Computed values

* surface reaction AlH(CH₃)_ads → AlH_ads + CH₃_ads at the Al/Co-terminated (110) surface of CoAl: harmonic transition-state theory on rev-vdW-DF2 (remark: this method missed its lab check on barriers) log10(k1/s⁻¹), forward step, T = 200 °C -4.9, log10(k1/s⁻¹), forward step, T = 300 °C -1.9, log10(k1/s⁻¹), forward step, T = 400 °C 0.2, base-10 logarithm of the per-site reverse rate constant in s⁻¹ at 300 °C and unit coverages 4.7
* amorphous InGaZnO4 of low density (5.53 g/cm³), O atom (bonded to 2 Ga and 2 Zn; to 1 Ga and 2 Zn without the defect; 2.35 Å from the defect) at interstitial H (charge -1; as H on metal; nearest metals Ga at 1.6 Å, Zn at 1.7 Å, Ga at 3.1 Å, Ga at 3.1 Å and Ga at 3.1 Å): r²SCAN (remark: not checked against measurements; a learned potential made the glass; usually not the lowest form at this charge; without the cell's charged background, about 0.2 eV higher per unit of positive charge; with the core hole its sign may differ) initial-state contribution to the O 1s binding energy shift from the average over O atoms in the defect-free film 0.20 eV, ΔEB(O 1s, initial state) with respect to the same site in the defect-free cell -0.15 eV
* gaseous GeMe2(NH2), name: amidodimethylgermanium: r2SCAN-D4//ωB97X-D3(BJ) (remark: not checked against measurements) VIE 7.01 eV, adiabatic ionisation potential (AIP) 6.04 eV, VEA 0.38 eV, EA_adiab 1.11 eV, anion vertical detachment energy 1.84 eV
* a-SiO₂ (4.1 OH/nm²), reaction O-H* + MoO2Cl2 → O-MoO2Cl* + HCl at a full inhibitor layer of butylphosphonic acid (bound by BuPO3H2 + OH* → PC4H10O3* + H2O; 3.4 per nm²), less one molecule per cell,, supercell area of 1.45 nm²: optB88-vdW//r2SCAN+rVV10 (remark: not checked against measurements; one patch of a glass that a learned potential made; the slab has a lower form) energy change of reaction from isolated reactants to adsorbed products -0.36 eV
* adatom of zirconium on the Zr-terminated (101̄0) facet of the P6/mmm phase of Zr₄Al₃, without reconstruction, thermodynamically most stable termination: RPBE (remark: the same calculation in r2SCAN missed its lab check on pure metals' adatoms; its lowest form is Zr on Al's site plus Al adatom; uses lower magnetic states in which it wasn't relaxed) hopping barrier along [001] 1.30 eV, activation energy for diffusion along [001] (formation + migration), stoichiometric crystal at 300 °C 2.03 eV, migration barrier along [001] relative to the lowest metastable state on the path 1.18 eV, migration barrier perpendicular to [001] 1.55 eV, effective diffusion barrier across [001], formation energy plus migration barrier, stoichiometric crystal at 300 °C 2.28 eV, diffusion barrier across [001] measured from the lowest-energy metastable state on the pathway 1.43 eV
* the gas-phase dissociative electron attachment e⁻ + GeH(NH2)2 → GeH(NH2)⁻ + NH2: r2SCAN-D4//ωB97X-D3(BJ) (remark: not checked against measurements) minimum energy thermochemically required for the reaction at 0 K 1.59 eV
* hydrolysis of the Si–F bond in Si(SiH₃)₃–F (a cluster model of halogen-etched silicon) in aqueous solution, extra explicit H2O: 3, medium: pure water, mechanism: associative: ωB97M-V/C-PCM//B3LYP-D4 (remark: this method missed its lab check; the change with temperature is unreliable) log10 k (Eyring, per bond, k in s⁻¹, 80 °C, pure water) -1.8, log10 k (Eyring, per bond, k in s⁻¹, 160 °C, pure water) -0.8
* the gas-phase ion-pair formation e⁻ + SnCl2(NCMe) → SnCl2⁻ + MeCN⁺ + e⁻, NCMe: acetonitrile: ωB97M-V//ωB97X-D3(BJ) (remark: not checked against measurements) minimum energy thermochemically required for the reaction at 0 K 10.89 eV
* gaseous TeH(NMe2): PBE0-D3(BJ) μ 0.98 D, HOMO energy level -6.26 eV, theoretical E_gap (HOMO-LUMO) 5.22 eV, zero-point energy (ZPE) 232.2 kJ/mol, standard molar entropy at 298 K 331 J/(mol K), harmonic vibrational frequency of the most intense IR band 2967 cm-1
* adsorbed MoCl₂ + adsorbed H → adsorbed MoCl + adsorbed HCl on Si-terminated Mo₃Si(110): optB88-vdW//rev-vdW-DF2 (remark: the same calculation in rev-vdW-DF2 missed its lab check) ΔE‡ from the separately adsorbed reactants 1.10 eV
* clean TiSi₂(001) with the C54 structure, reaction MoO2Cl2 → MoO2Cl* + Cl* at a full inhibitor layer of pyridine (bound by pyridine → C5H4N* + H*; 3.8 per nm²), less one molecule per cell,, supercell area of 1.57 nm²: rev-vdW-DF2//r2SCAN+rVV10 (remark: not checked against measurements; other bonds change too; the slab has a lower form) energy change of reaction from isolated reactants to adsorbed products -4.51 eV
* monoclinic hafnium oxide, H interstitial defect neighboring C incorporated on the O sublattice, at the O site with 4 Hf neighbors (average distance 2.20 Å), spin moment 1 μB in the -2 charge state and 0 μB in the -3 charge state: r2SCAN + one-dimensional multiphonon theory with HSE06 coupling (remark: one charge is never the lowest (negative U); the pair isn't bound at some charges; such values missed their lab check badly, and real capture can be far faster) direct non-radiative multiphonon capture cross-section for electrons at 300 K, defect initially in charge state -2 5.2e-23 cm²
* orthorhombic Sn₂Lu [Cmcm, no. 63], after r2SCAN structural relaxation, unit cell with c < a < b: r2SCAN with spin–orbit coupling average Fermi velocity 8.70 ×10⁵ m/s
* NbI₃(a) → NbI₂(a) + I(a) on the Si-terminated (101̄2) face of NbSi₂: optB88-vdW//rev-vdW-DF2 (remark: the same calculation in rev-vdW-DF2 missed its lab check; the surface itself rearranges) forward activation barrier from the adsorbed reactant 0.25 eV
* indium phosphide (InP), Au incorporated on the In sublattice: HSE d_min(Au–P), q = 0 2.42 angstrom, displacement of Au from the lattice site in charge state 0 0.11 angstrom, d_min(Au–P), q = -1 2.44 angstrom, displacement of Au from the lattice site in charge state -1 0.04 angstrom, d_min(Au–P), q = -2 2.43 angstrom, displacement of Au from the lattice site in charge state -2 0.01 angstrom
* a-Al₂O₃ (7.2 OH/nm²), reaction OH* + imidazole → N2C3H3* + H2O, supercell area of 1.11 nm²: optB88-vdW//r2SCAN+rVV10 (remark: not checked against measurements; one patch of a glass that a learned potential made; other bonds change too; the slab has a lower form) energy change of reaction from isolated reactants to adsorbed products -0.05 eV, overall reaction energy, separated reactants to separated products 0.90 eV, E_des of the gaseous product 0.95 eV
* cleavage of the Si–O bond in Si(CH₃)₃-OH, a molecular model of low-k organosilicate glass, by the HF₂⁻ ion in water, microsolvated by 3 additional H2O, c(etchant) = 1 mol/L, direct path without an adduct: LC-ωPBE-D3(BJ)/SMD//B3LYP-D4 (remark: this method missed its lab check) relative Gibbs energy of the pre-reactive complex (25 °C, separated reactants as zero) 23.5 kJ/mol, free-energy barrier from the separated reactants for Si–F bond formation and Si–O bond cleavage with hydrogen transfer at 25 °C 82.4 kJ/mol, relative Gibbs energy of the post-reaction complex (25 °C, separated reactants as zero) 25.3 kJ/mol
* beryllium–platinum neutral-atom pair in isolation, lowest state found, V(r)/(Z_1Z_2e²/4πε_0r): scalar-relativistic r2SCAN (remark: not checked against measurements) screening function φ(0.15 Å) 0.302, screening function φ(0.2 Å) 0.222, screening function φ(0.25 Å) 0.170, screening function φ(0.3 Å) 0.134, screening function φ(0.35 Å) 0.107, screening function φ(0.4 Å) 0.0852
* SiH₂Cl₂ adsorbed at the bare (110) facet of In₀.₅Ga₀.₅As, coverage 0.69 per nm², reacted: split into SiH2Cl (on As) and Cl (on Ga), 1 Si-Cl bond opened: ωB97M-V//r2SCAN+rVV10 (remark: the same calculation in r2SCAN+rVV10 missed its lab check; the alloy is an ordered stand-in; other products may be lower) reaction energy for chemisorption from the gas, with reaction at the surface (negative = exothermic) -1.30 eV
* an interstitial O2 molecule in amorphous In-Zn oxide (In:Zn = 1:3), at a site beside a void where it rests at charge 0 as a triplet O2 molecule, with O bonded to Zn at 2.36 Å, and O bonded to Zn at 2.31 Å: HSE (remark: a learned potential made the glass; not checked against measurements, and a related check on crystals missed; one site in one model; includes a lasting rearrangement of the glass) (0/2-) CTL below the CBM 0.78 eV, (0/1-) CTL below the CBM 1.00 eV
* the aqueous cleavage of the Si-O bond of Si(CH3)3-OSi(OH)3 (a cluster model of a silylated oxide or low-k film) by H2F3⁻, 3 further explicit waters, etchant at 1 mol/L, direct path with no adduct: ωB97M-V/SMD//B3LYP-D4 (remark: this method missed its lab check) ΔG‡ at 25 °C (maximum rise in G from the reactants or any prior minimum) 75.7 kJ/mol, log10 of the pseudo-first-order Eyring rate constant per bond in s⁻¹ at 25 °C and 1 mol/L etchant -0.5, log_10 of the per-bond second-order Eyring rate constant (M⁻¹ s⁻¹) at 25 °C in the dilute limit -0.5
* gas-phase Br-loss channel [SnHBr]⁺ → [SnH]⁺ + Br: ωB97M-V//ωB97X-D3(BJ) (remark: not checked against measurements) dissociation energy D_0 1.57 eV
* bare Mo(110), reaction HfCl4 → HfCl3* + Cl* (dissociative adsorption), 1.12 nm² cell: RPBE//r2SCAN+rVV10 (remark: not checked against measurements) adsorption energy before reaction, E(adsorbed) − E(separated) -0.99 eV, reaction energy from separated reactants to product -0.92 eV, ΔE_rxn from the separated reactants to the product, at the most favourable site found -1.31 eV
* clean GaN(10-10), neutral Ca atom on Ga's site, 1.32 nm² cell: RPBE//r2SCAN+rVV10 (remark: r2SCAN+rVV10 missed its lab check) ΔE_seg from layer 6 to layer 2, negative when the atom prefers layer 2 -0.40 eV, energy change on moving the atom from the sixth layer to the third layer -0.54 eV, fourth-layer segregation energy, referenced to the sixth layer, negative if favourable -0.13 eV